Ag2W5 (110) (C2/m, No. 12), 8.7 Å thick film; PBEsol; work function Φ: 4.7 eV